{"formula": "thermal Ru ALD on Ru(0001) using Ru(C6H6)(TMM) followed by N2H4", "case": "doses: 10 Pa for 2 s then 100 Pa for 10 s, with 5 s purges, tmm: trimethylenemethane", "xc": "a mean-field microkinetic model on rev-vdW-DF2 (worse than guessing on published processes)", "remark": "this model missed its lab check; the model has no sink for the precursor's carbon, so any that stays limits growth; no growth of Ru, with solid C favoured; that may be false, as this functional puts deposition too far uphill", "net growth per cycle (GPC) of Ru at 300 °C [atoms/nm²]": 0.12}
{"formula": "gaseous CoCl2(SMe2)", "case": "name: dichloro(dimethyl sulfide)cobalt", "xc": "G0W0@ωB97X-D3(BJ)//ωB97X-D3(BJ)", "remark": "not checked against measurements", "BE of occupied level 31 (levels counted from the highest, degeneracies grouped) [eV]": 26.4}
{"formula": "bare (111)-oriented copper surface", "case": "surface Cu atom (bonded to 9 Cu, and to N of the adsorbate; 0.3 Å above the adsorbate-free surface's top heavy atom; one of 2 alike) beside intact adsorbed Zr(NMe2)4, coverage = 0.67/nm2", "xc": "r2SCAN on r2SCAN+rVV10 geometries", "ground-state QTAIM charge of Cu [e]": 0.09, "q_Bader(Cu) with the core hole (hole charge included) [e]": 0.59}
{"formula": "zinc blende AlN with Be on 4.17% of the cation sites and Sn on 4.17% of the cation sites", "case": "stress-free, one quasi-random Al44Be2Sn2N48 cell", "xc": "DFT-r2SCAN", "remark": "not checked against measurements", "energy relative to the wurtzite-type (B4) structure [meV per formula unit]": 53.4}